crystal, symmetry, case, functional, remark, result
reaction Ir(C2H4)2(acac)* → Ir(C2H4)2* + acac* on Ir(211) precovered with 7.7 O per nm², -, "1.82 nm² cell, acac: acetylacetonate", harmonic transition-state theory on RPBE//rev-vdW-DF2, "the barrier may be too high, as the path starts above the reactants' lowest state; only an estimate, as no saddle converged; may be too fast, as any rise to the separated fragments isn't counted; the reactant is unbound in this method, so this means little", log10 of the forward rate constant in s⁻¹ (200 °C) -16.2; log10 of the forward rate constant in s⁻¹ (300 °C) -11.1; log10 of the forward rate constant in s⁻¹ (400 °C) -7.5
0.8 O per nm² adsorbed on Ge(100)-(2×1) with both atoms of every dimer singly capped by H, -, "reaction 1/2 O2(g) → O(surface), periodic surface cell, 1.28 nm² in area", HSE06//r2SCAN+rVV10, r2SCAN+rVV10 missed its lab check on metals, mean reaction energy (from zero up to this coverage) -2.43 eV
beta-N4Si3, -, "Ir interstitial, charge -3, atom: N with 4 Si at 1.80 to 1.95 Å, 2.8 Å from the defect", r2SCAN ΔSCF, such values missed their lab check, core-level N 1s binding-energy shift (relative to the same site in the perfect crystal) -2.97 eV; core-level N 1s binding-energy shift (relative to the mean over N's sites in the perfect crystal) -2.87 eV; initial-state part of the N 1s shift (relative to the same site in the perfect crystal) -2.26 eV; final-state (screening) part of the N 1s shift (relative to the same site in the perfect crystal) -0.71 eV
gas-phase ligand exchange between PtHCl(CO)2 and SiH4 to form PtH2(CO)2 and SiH3Cl, -, -, transition-state theory with Eckart tunneling on CCSD(T)//ωB97X-D3(BJ), "not checked against measurements; its basis overbinds saddles with such heavy atoms, so the barrier is probably too low", "log10 of the rate constant in cm³ molecule⁻¹ s⁻¹ (100 °C, high-pressure limit) -23.3; log10 of the rate constant in cm³ molecule⁻¹ s⁻¹ (200 °C, high-pressure limit) -21.2; log10 of the rate constant in cm³ molecule⁻¹ s⁻¹ (300 °C, high-pressure limit) -19.9; log10 of the rate constant in cm³ molecule⁻¹ s⁻¹ (400 °C, high-pressure limit) -18.9"
MoP, P-6m2, Rh on Mo's site, RPBE on r2SCAN geometries, not checked against measurements, solution energy (against bulk Rh and bulk Mo) 1.07 eV
AlN(10-10) with one OH adsorbed at each top-layer Al site and one H at each top-layer N site, -, "Si atom (in Cl5Si2; bonded to 3 Cl and Si) of the adsorbed product of the step O-H* + Si2Cl6 → O-Si(SiCl3)Cl2* + HCl (SiCl3 = trichlorosilyl), surface coverage 1.08 nm⁻²", r2SCAN on r2SCAN+rVV10 geometries, "the surface is metastable, as it has a lower form; the product may have lower forms", "Bader charge of Si (ground state) 2.07 e; Bader charge of Si (with the core hole, counting its charge) 1.36 e; adsorbate's gain of Bader electrons with the core hole (which overstates the charge transfer) 0.13"
a free-standing (101) film of 5 cation layers cut from tetragonal (P42/nmc) Hf0.5Zr0.5O2, -, "indexed on a 3.6 × 3.6 × 5.2 Å cell, Hf and Zr in alternate planes, with 3 H2O taken up on each face per 45 Å² cell", one-shot HSE06 on r2SCAN+rVV10 orbitals and geometries, not checked against measurements; the bare film is only metastable; it may have no barrier to the lower form; sensitive to the arrangement of H; only metastable, "change in ionisation energy from the bare film (from the bulk band edge, mean of both faces) -1.16 eV"
C/Mo(100) (single adatom), -, -, transition-state theory on r2SCAN+rVV10 with PBEsol's prefactor, this method missed its lab check on barriers; probably depends on the cell's size; the slab's magnetism may be an artefact, rate per path of hopping in the easiest direction (25 °C) 1.9e-17 s⁻¹; rate per path of hopping in the easiest direction (100 °C) 1.8e-11 s⁻¹; rate per path of hopping in the easiest direction (250 °C) 0.00013 s⁻¹; rate per path of hopping in the easiest direction (400 °C) 0.78 s⁻¹
Ga dangling-bond centre with two As and one O neighbours near the interface of Al2O3 and cation-terminated In0.5Ga0.5As(001), -, "0.5 Å into the In0.5Ga0.5As from interface 1, the upper cation-terminated (001) face of In0.5Ga0.5As against Al2O3, total charge 0, reaction: Ga-H + HCl → Ga-Cl + H2", RPBE, one path at one site in one model; not checked against measurements, reaction energy from separated reactants to separated products -0.61 eV
gas-phase reaction Ru(C2H5)Cp(CO)2 + Si(CH3)(OSiH3)3 → Ru(CH3)Cp(CO)2 + Si(OSiH3)3(CH2CH3), -, second reactant: a molecular model of a methyl; surface modeled: a low-k organosilicate, PW6B95-D3(BJ)//ωB97X-D3(BJ), "not checked against measurements; part of the path wasn't followed, so the barrier may be higher", "activation enthalpy at 298 K (from separated reactants, singlet path) 274.4 kJ/mol"
3C-GaP, -, "Os atom occupying a Ga lattice site, net magnetization 2 μB (q = -1), 3 μB (q = -2)", DFT (r2SCAN), the spin is unsure; such energies were too low in their lab check, vertical photoionization energy (electron release from charge -2) 0.30 eV; vertical emission energy if radiative (hole capture at charge -2) 1.54 eV; vertical photoionization energy (hole release from charge -1) 1.83 eV
Pd2Si, "P-62m, #189", "freestanding (0001) thin film (t = 1.25 nm), 7-atomic-layer slab, Pd/Si termination on both sides, each cut 1.75 Å above the adjacent Pd/Si layer", RPBE on rescaled r2SCAN geometries, -, density of states at the Fermi level 0.119 states/(eV atom)
bixbyite In2O3, -, "C atom occupying an O lattice site complexed with a Ti atom occupying an In lattice site, charge +2, spin 1/2, on the In site with 6 O at a mean 2.19 Å, about C1 symmetry, nucleus: In with 5 O at 2.16 to 2.20 Å and 1 C at 2.40 Å, 2.4 Å from the atom with the most spin", r2SCAN on HSE06 geometries, the isotropic part lacks core polarization, isotropic ¹¹⁵In hyperfine coupling a 364 MHz; axial ¹¹⁵In hyperfine coupling b (A∥ = a + 2b) 24.1 MHz
tetragonal (P42/nmc) HfO2 co-doped with 3.12 at.% Mg and 6.25 at.% Nb (cation basis), -, "0 GPa, Hf29Nb2MgO64 quasirandom supercell, single configuration", DFT (PBEsol), the same calculation in r2SCAN+rVV10 missed its lab check, energy relative to the polar Pca21 phase 59.9 meV per formula unit
reaction [Bi(H3SiO4)(H2O)7]²⁺ + H3SiO4⁻ ⇌ [Bi(H3SiO4)2(H2O)3]⁺ + 4 H2O in aqueous solution, -, "ligand, in any protonation state: silicate", r2SCAN-D4/SMD//B3LYP-D4 with 12 explicit outer waters, the same calculation in ωB97M-V/SMD missed its lab check; the method's mean absolute error on like measurements is 2.9 log units; a structure keeps a stray imaginary mode, log10 of the binding constant at 25 °C 8.5
Si(100)-p(2×2) with tilted dimers and no adsorbates, -, "reaction MoO2Cl* → MoO2* + Cl* (further dissociation; following MoO2Cl2 → MoO2Cl* + Cl*; the grafted Mo is bonded to one Si of the surface), slab model with a 1.18 nm² lateral cell", HSE06-D3(BJ)//r2SCAN+rVV10, not checked against measurements; its electronic state is in doubt, "reaction energy (to the product, at the best site found) -0.22 eV"